Computed values

When MoSnO₄(101) surface (I4₁md) (outermost layer half a layer of O, subsurface SnO₂, O and Mo) is calculated with DFT-r2SCAN, the work function is 4.5 eV. When Ga₄Pt₁₃Y₆(211) surface (Im-3m) (outermost layer half a layer of Pt, subsurface Pt) is calculated with DFT-r2SCAN, the work function is 3.7 eV. When the (01-12) surface of Ta14AuS2 (R-3) (ending in Ta over Ta) is calculated with DFT-r2SCAN, the work function is 4.0 eV. When Al₉Ni₃La(01-12) surface (R32) (outermost layer half a layer of LaAl, subsurface Al, Al and 2 Ni) is calculated with DFT-r2SCAN, the work function is 3.8 eV. We ran DFT-r2SCAN on the (010) surface of Pd5Ga3 (Pbam) (ending in Pd over Ga) and found that its work function is 4.5 eV. When Cr₂LaSi₂C(101) surface (P4/mmm) (outermost layer CrC, subsurface Si) is calculated with DFT-r2SCAN, the work function is 4.6 eV. We ran DFT-r2SCAN on the (010) surface of LiIrB (Fddd) (ending in half a plane of Li over B) and found that its work function is 3.6 eV. We ran DFT-r2SCAN on Al₂SrGe₂(0001) surface (P-3m1) (outermost layer half a layer of Sr, subsurface Ge) and found that its work function is 1.8 eV. When Pt₂YB(10-10) surface (P6₂22) (outermost layer half a layer of Pt, subsurface Pt) is calculated with DFT-r2SCAN, the work function is 4.1 eV. When V₄CaO₁₀(102) surface (Aem2) (outermost layer half a layer of O, subsurface VO and O) is calculated with DFT-r2SCAN, the work function is 6.4 eV. We ran DFT-r2SCAN on the (100) surface of BaAu2Al (Pnma) (ending in Au over Au and Ba) and found that its work function is 3.3 eV. We ran DFT-r2SCAN on MoZrSi(101) surface (Pnma) (outermost layer ZrSi, subsurface Zr) and found that its work function is 3.7 eV. We ran DFT-r2SCAN on CuAg₂GeS₄(001) surface (I-4) (outermost layer Cu (out of AgCu), subsurface 2 S) and found that its work function is 6.0 eV. When CaCu5-type Pt₅Sr(0001) surface (outermost layer SrPt₂, subsurface 3 Pt) is calculated with DFT-r2SCAN, the work function is 4.3 eV. We ran DFT-r2SCAN on Co₅Y(10-11) surface (P6/mmm) (outermost layer half a layer of Co, subsurface YCo₂) and found that its work function is 3.8 eV. When Mn₂As(100) surface (P4/nmm) (outermost layer Mn₂As, subsurface Mn₂As) is calculated with DFT-r2SCAN, the work function is 4.4 eV. We ran DFT-r2SCAN on Fe₅B₂(001) surface (Cmmm) (outermost layer Fe₂B₂, subsurface 3 Fe) and found that its work function is 4.2 eV. We ran DFT-r2SCAN on TaTi₃N₄(210) surface (Pm-3m) (outermost layer TiTaN₂, subsurface Ti₂N₂) and found that its work function is 3.0 eV. We ran DFT-r2SCAN on the (110) surface of Mn2CoSn3 (Cmmm) (ending in MnSn over Sn) and found that its work function is 4.3 eV. When TiP₂(001) surface (Pnma) (outermost layer half a layer of P, subsurface P and Ti) is calculated with DFT-r2SCAN, the work function is 4.6 eV. When the (10-10) surface of NiAs-type CrSb (P63/mmc) (ending in Sb over 2 Cr) is calculated with DFT-r2SCAN, the work function is 5.0 eV. We ran DFT-r2SCAN on SrBa₂BN₃(101) surface (P4/mmm) (outermost layer half a layer of Sr, subsurface Ba) (remark: The ionisation energy lies outside the usual range, so it may be wrong) and found that its work function is 1.3 eV. When Gd₂Ba₃O₇(101) surface (I4/mmm) (outermost layer Ba, subsurface O) is calculated with DFT-r2SCAN, the work function is 3.2 eV. We ran DFT-r2SCAN on AgSr(101) surface (Pnma) (outermost layer Ag, subsurface 3 Sr) and found that its work function is 2.6 eV.